Compound	Space group	System	Functional	Remark	Result	experimental value
NaCl-type gallium(III) nitride	-	-	r2SCANh	-	formation enthalpy -0.20 eV/atom	GaN (P63mc): formation enthalpy = -37.7 kcal/mol (N2 equilibrium pressure)
hafnium monoboride (HfB)	#63	-	r2SCAN with the coupling to phonons	-	Sommerfeld constant γ from r2SCAN 2.48 mJ/(mol K²)	-
B₃Be₂N₇	#189	-	r2SCAN+rVV10	-	shear modulus of elasticity 83 GPa; modulus of elasticity in tension 205 GPa	-
AgKO₁₂Te₂V₂	#147	-	r2SCAN+U	-	crystal density 4.67 g cm⁻³; decomposition energy (negative if stable) 43 meV per atom	-
B₄IrOs₃	#187	-	r2SCAN	-	V/N 10.4 Å3/atom	-
Li₃NbP₄Sr₂	#164	-	r2SCAN	-	V/N 22.3 Å3/atom	-
O₄Ra₂Si	#12	-	r2SCAN	-	formation enthalpy -3.09 eV/atom	-
Ga₆N₅O	#156	wavelength: 555, thickness: 200	PBEsol, for the best-conducting or the mean polarisation	-	photon energy for an interband contribution of 1 to the imaginary permittivity (light polarized along the best-conducting direction or polarization-averaged) 0.66 eV	-
CdGa₄N₄O	#160	temperature: 300	Boltzmann equation in r2SCAN	-	Tr(κL)/3 (r2SCAN, T = 300 K) 33.1 W/(m·K); lowest directional κL at 300 K (r2SCAN, phonon BTE) 8.83 W/(m·K); κph anisotropy ratio (max/min, 300 K, r2SCAN-BTE) 5.13; mean relative spectral width of the phonon modes at 300 K from Boltzmann transport theory at the r²SCAN level 0.74 %; wave-like tunneling fraction of the lattice thermal conductivity at 300 K from the Boltzmann transport equation with r2SCAN 0.62 %	-
infinite-layer CaCuO₂	-	-	Boltzmann equation in r2SCAN+U	without scattering by spins	ratio of κph along the most conductive direction to that along the least conductive (300 K, Boltzmann equation, r²SCAN+U) 1.49; lattice thermal conductivity along the least conductive direction at 300 K (BTE, r2SCAN+U) 7.58 W/(m·K); average lattice thermal conductivity at 300 K (r2SCAN+U) 10.06 W/(m·K)	-
germanium dibromide (GeBr₂)	#166	-	r2SCAN+D4	-	shear modulus of elasticity 9 GPa; modulus of elasticity in tension 22 GPa	-
ordered Hg₀.₅Zn₀.₅Se	#122	-	HSE06	-	calculated lowest direct bandgap 1.00 eV	-
BiTe₂Th₃	#123	-	r2SCAN+rVV10	-	formation enthalpy -1.08 eV/atom	-
Ag2Be6GaAlO10	Pm	-	r2SCAN	-	bulk elastic modulus 199 GPa	-
CuK₂Sb₂Zn	#187	-	r2SCAN+rVV10	-	crystal density 4.21 g cm⁻³; decomposition energy (negative if stable) 81 meV per atom; cohesive energy (E_coh) 2.57 eV/atom; density of states at the Fermi level 0.48 per eV per atom	-
Br₂F₃LiMoO	#2	(001) face	r2SCAN+rVV10	-	IP 7.70 eV	-
Be2Si2C3	I-4m2	carriers: electrons	a model fitted to full electron-phonon transport (PBEsol, on bands fitted to HSE06's)	-	peak directionally averaged thermoelectric power factor for electrons, predicted by a model fit to full matrix elements 66 μW/(cm K²)	-
ordered SnTe₀.₅Se₀.₅	#26	-	r2SCAN+rVV10	-	shear modulus of elasticity 18 GPa; modulus of elasticity in tension 44 GPa	-
MoN₃Rb₃	#12	(221̄) face	r2SCAN	-	γ_surf 0.36 J m-2	-
ordered Cd₀.₅Zn₀.₅O	#26	-	HSE06	-	formation enthalpy -1.27 eV/atom	-
Al₂As₂TeZn	#31	-	r2SCAN	-	magnetic moment 0.00 μ_B/atom	-
O₉Rb₂Si₄	#2	-	r2SCAN	-	decomposition energy (negative if stable) 23 meV per atom	-
CsScSe2	R-3m	temperature: 600, doping: 21	a constant relaxation time in r2SCAN	-	Seebeck coefficient at 600 K and an electron concentration of 10²¹ cm⁻³ in the constant relaxation time approximation -91 μV K⁻¹; thermoelectric power for 10²¹ holes/cm³ at 600 K assuming a constant relaxation time 80 μV K⁻¹	-
Cd₂NiO₄	#91	temperature: 300	r2SCAN+U	-	c-axis lattice thermal conductivity at 300 K from the Boltzmann transport equation with r2SCAN+U 4.46 W/(m·K)	-